Calculated properties

r2SCAN run on Er3BeCrS7 [P63] finished: mean atoms-in-molecules (AIM) basin volume for Er = 14.9 Å3, mean atoms-in-molecules (AIM) basin volume for Be = 2.0 Å3, mean atoms-in-molecules (AIM) basin volume for Cr = 9.3 Å3, mean atoms-in-molecules (AIM) basin volume for S = 25.4 Å3
r2SCAN run on MoAlSi [No. 43] finished: mean atoms-in-molecules (AIM) basin volume for Mo = 19.0 Å3, mean atoms-in-molecules (AIM) basin volume for Al = 6.5 Å3, mean atoms-in-molecules (AIM) basin volume for Si = 17.1 Å3
r2SCAN run on Pb2MgIrO6 [No. 14] finished: mean atoms-in-molecules (AIM) basin volume for Pb = 18.6 Å3, mean atoms-in-molecules (AIM) basin volume for Mg = 4.6 Å3, mean atoms-in-molecules (AIM) basin volume for Ir = 10.3 Å3, mean atoms-in-molecules (AIM) basin volume for O = 12.1 Å3
r2SCAN run on SrPt3Au9 [No. 12] finished: mean atoms-in-molecules (AIM) basin volume for Sr = 17.5 Å3, mean atoms-in-molecules (AIM) basin volume for Pt = 17.8 Å3, mean atoms-in-molecules (AIM) basin volume for Au = 19.3 Å3
r2SCAN run on MgNb2Ir3Sb3 [No. 9] finished: mean atoms-in-molecules (AIM) basin volume for Mg = 5.8 Å3, mean atoms-in-molecules (AIM) basin volume for Nb = 14.7 Å3, mean atoms-in-molecules (AIM) basin volume for Ir = 24.8 Å3, mean atoms-in-molecules (AIM) basin volume for Sb = 23.4 Å3
r2SCAN run on SmMgGa [No. 189] finished: mean atoms-in-molecules (AIM) basin volume for Sm = 22.1 Å3, mean atoms-in-molecules (AIM) basin volume for Mg = 8.5 Å3, mean atoms-in-molecules (AIM) basin volume for Ga = 39.7 Å3
r2SCAN+rVV10 run on NiCoS4 [No. 10] finished: mean atoms-in-molecules (AIM) basin volume for Ni = 9.2 Å3, mean atoms-in-molecules (AIM) basin volume for Co = 8.9 Å3, mean atoms-in-molecules (AIM) basin volume for S = 18.1 Å3
r2SCAN run on Rb3BaBi(P2O7)2 [No. 4] finished: mean atoms-in-molecules (AIM) basin volume for Rb = 27.3 Å3, mean atoms-in-molecules (AIM) basin volume for Ba = 24.5 Å3, mean atoms-in-molecules (AIM) basin volume for Bi = 18.2 Å3, mean atoms-in-molecules (AIM) basin volume for P = 2.9 Å3, mean atoms-in-molecules (AIM) basin volume for O = 17.4 Å3
r2SCAN run on TiNbGaAl [No. 47] finished: mean atoms-in-molecules (AIM) basin volume for Ti = 11.2 Å3, mean atoms-in-molecules (AIM) basin volume for Nb = 18.5 Å3, mean atoms-in-molecules (AIM) basin volume for Ga = 19.8 Å3, mean atoms-in-molecules (AIM) basin volume for Al = 14.5 Å3
r2SCAN+rVV10 run on HgGa2Br8 [No. 15] finished: mean atoms-in-molecules (AIM) basin volume for Hg = 21.4 Å3, mean atoms-in-molecules (AIM) basin volume for Ga = 12.7 Å3, mean atoms-in-molecules (AIM) basin volume for Br = 37.0 Å3
r2SCAN+rVV10 run on C6H4CoN4O2 [No. 19] finished: mean atoms-in-molecules (AIM) basin volume for Co = 10.4 Å3, mean atoms-in-molecules (AIM) basin volume for C = 9.5 Å3, mean atoms-in-molecules (AIM) basin volume for O = 15.5 Å3, mean atoms-in-molecules (AIM) basin volume for N = 13.5 Å3, mean atoms-in-molecules (AIM) basin volume for H = 6.1 Å3
r2SCAN run on La2NiIr2 [No. 71] finished: mean atoms-in-molecules (AIM) basin volume for La = 20.9 Å3, mean atoms-in-molecules (AIM) basin volume for Ni = 16.1 Å3, mean atoms-in-molecules (AIM) basin volume for Ir = 23.6 Å3